Simulation summary

Task: estimate the PBEsol result for ScAgTe2O8 (Cmmm, #65).
Answer: theoretical band gap 0.00 eV

As measured, undoped MnF2 (phase not stated) has a band gap of 9.9 eV (polymorph uncertain).
Q: What does HSE06 give for the neutral Mn vacancy in MnF2 (Pbcn, #60) (supercell of 24 atoms)?
A: The theoretical widest gap near the Fermi level is 2.814 eV, the theoretical gap between filled and empty levels is 2.814 eV, the net spin moment of the cell is 3 μB and the largest spin moment on one atom is 4.431 μB.